{"compound": "orthorhombic SmVO3", "method": "DFT-PBE", "remark": "4f moments left out", "maximum local moment m_max [μ_B]": 1.32, "saturation magnetization [T]": 0.00, "absolute spin polarisation at the Fermi level [%]": 0.0, "E(lowest non-FM order) − E(FM) [meV per magnetic atom]": -6}